Computed values

At the r2SCAN+rVV10 level, Er3GaTe2 in Immm (element: Te) shows a Te EFG V_zz of -5.44 10²¹ V/m² and a Te quadrupolar asymmetry parameter η_Q of 0.42.